Sc3(SeO3)4F (P63) | r²SCAN | elastic stiffness constant C11 97.5 GPa | elastic stiffness constant C12 40.8 GPa | elastic stiffness constant C13 25.1 GPa | elastic stiffness constant C33 131 GPa | elastic stiffness constant C44 35.6 GPa
CaHg2TeO6 (R-3) | r²SCAN | effective mass of electrons in the (001) plane 0.30 m_0 | electron m* (∥ c) 0.40 m_0
NaNp2F9 (Pnma) | r²SCAN+U | magnetization 0.42 T
K2LiIn3I6 (C2/m) | r²SCAN+rVV10 | formation energy from the elements -1.0 eV atom⁻¹
Ti3VN (Pm-3m) | r²SCAN | shortest Ti–N distance 2.06 Å | shortest Ti–V distance 2.91 Å
Nb3SIBr3Cl3 (P3m1) | r²SCAN+rVV10 | effective hole mass parallel to the ab plane 7.1 m_0 | effective mass of holes in the c direction 9.7 m_0
La5AuSe4 (Immm) | HSE06 | theoretical band gap 0.0 eV
Hf4ZnC3 (P63/mmc) | r²SCAN | L* 67 | CIE a* 7 | b* -3 | chroma C* 8
CrMoO3 (R-3) | r²SCAN+SOC | magnetic anisotropy energy density -0.92 MJ/m³ | magnetocrystalline anisotropy energy -0.15 meV per magnetic atom
CaY2PtO6 (P21/c) | r²SCAN | shortest Pt–O distance 2.01 Å | shortest Ca–O distance 2.22 Å | shortest Y–O distance 2.24 Å
C5H7NO3 (Fdd2) | r²SCAN+rVV10 | formation energy relative to the convex hull 192 meV per atom | cohesive energy per atom 4.73 eV atom⁻¹ | ρ_calc 1.51 g/cm³
V2OF5 (P1) | r²SCAN+U | valence-band effective DOS at 300 K 7.5e+20 cm^-3 | E(VB) − E(VB−1) in the spin channel of the valence-band maximum 0.00 eV | energy distance to the opposite-spin VBM 2.82 eV
CsK2TaO4 (I-42m) | HSE06 | theoretical min. direct gap 5.34 eV | theoretical Eg (with SOC) 5.32 eV | theoretical minimum direct band gap with spin-orbit coupling 5.32 eV
Cu3VO6 (Cmc21) | r²SCAN | elastic stiffness constant C44 19.7 GPa | elastic stiffness constant C55 36.7 GPa | elastic stiffness constant C66 21.8 GPa
Ni7SbAs2 (I4/mmm) | r²SCAN | mean atomic volume 13 Å3/atom
InAl2As3 (Cc) | r²SCAN+rVV10 shifted to the HSE06 gap | n(589 nm) at 20° from c 3.41 | refractive index along the b axis at 589 nm 3.44 | refractive index at 589 nm in a direction 40° from the a axis 3.46